First-principles data

When Sn3ZrTe7S (Pm) is calculated with LDA (remark: doubtful: it includes the strain energy of another functional's geometry), the mixing energy relative to ZrSn3S8 and ZrSn3Te8 in the P2/m structure is 8.975 meV per atom.